Simulation summary

GGA-PBEsol run on Ti3Mn2Fe [P4/mmm] finished: a-axis lattice constant = 2.933 angstrom, c = 8.817 angstrom, D_calc = 6.773 g/cc, mean nearest-neighbour distance = 2.541 angstrom, shortest Fe–X distance (X in the first shell) = 2.539 angstrom, maximum distance from Fe to its first-shell neighbors = 2.539 angstrom